First-principles data

| Formula | Case | Theory | d(Si–Cl) of the forming bond [Å] | Mayer bond order of the developing silicon–chlorine bond |
|---|---|---|---|---|
| the transition state of the gas-phase ligand exchange RhCl3 + SiH3N(CH3)2 → Rh(N(CH3)2)Cl2 + SiH3Cl | triplet path | ωB97X-D3(BJ) | 2.16 | 0.85 |